{"formula": "Sr2Se3S3", "sg": "P1", "xc": "HSE06", "remark": "doubtful: it includes the strain energy of another functional's geometry", "ΔE_mix vs. Pc SrSe3 and Pc SrS3 [meV atom⁻¹]": 3.765}